Simulation summary

According to rev-vdW-DF2, rhombohedral Ge3Sc2Se3Te3 (#160) has a volume of 26 Å^3/atom. According to SCAN, tetragonal AlGeMo (#107) has a D(E) averaged from about 0.2 eV below to about 0.2 eV above E_F of 0.633 states/eV per atom and a mean magnitude of the group velocity on the Fermi surface of 3.094 10⁵ m/s. At the DFT-PBEsol level, tetragonal CLaNbSi2V (#123) (P = 10 GPa) shows a volume strain ε_V of -5.573 %. According to DFT-HSE06, Co7Ag (Fm-3m) has a D(E) averaged from about 0.2 eV below to about 0.2 eV above E_F of 0.295 states/eV per atom, a spin polarization ratio near the Fermi energy of -17.33 % and a largest atomic spin magnetic moment of 2.189 Bohr magnetons.